Simulation summary

formula & space group & experiment & theory & result \\
\hline
monoclinic ordered As2S1.5Se1.5 & Cm & As2S1.5Se1.5 (amorphous): optical gap = 2.0 eV & LDA & theoretical E_gap 0.68 eV \\
orthorhombic ordered Sn0.2Ge0.8C & F222 & - & MACE-MPA-0 (machine-learned potential) & average volume per atom 13.0 Å³/atom \\